First-principles data

PBEsol run on At2Ca2ClF in No. 115 (remark: doubtful: it includes the strain energy of another functional's geometry) finished: ΔE_mix vs. P4/nmm CaFAt and P4/nmm CaClAt = 98.84 meV per atom